With revM06, we obtain for K2InBiI6 in R3, no. 146 a calculated smallest direct gap of 3.314 eV.
Calculations on C14H8S6 in P21/c (at 2 GPa) with vdW-DF-cx yield a calculated smallest direct gap of 1.144 eV.